{"formula": "NaVWO6", "sg": "P3", "xc": "DFT (PBEsol)", "magnetic moment per atom [μB/atom]": 0.00}
{"formula": "tetragonal CaSiB2O6", "sg": "I-42d", "xc": "DFT (PBE)", "magnetic moment per atom [μB/atom]": 0.00}